Calculated properties

trigonal palladium thiophosphate (P-3m1), biaxial ε_∥ = -1.5%, (0001) plane | DFT (r2SCAN) | electron effective mass 1.09 electron masses